Calculated properties

Cs3AlO3 (space group #14) by r2SCAN -> shear modulus G 10 GPa, E 26 GPa
chalcopyrite CdGeP2 (space group I-42d), bands: hse06, direction: fastest, kelvin: 300, field: 20, length: 50 by ensemble Monte Carlo (on r²SCAN's valleys corrected by HSE06) -> maximum electron drift velocity 1.67 10⁷ cm/s, drop in electron drift velocity from its peak to its value at twice the peak field 31 %, electron drift velocity at 20 kV/cm 1.02 10⁷ cm/s, mean electron velocity over the first 50 nm of travel (E = 20 kV/cm) 1.97 10⁷ cm/s